DFT results

- Ni$_{5}$Co$_{2}$Sn in I4/mmm, No. 139: optB88-vdW calculated E$_{gap}$ 0.00 eV
- LaAuSe2 in Pc: revM06 calculated E$_{gap}$ 3.94 eV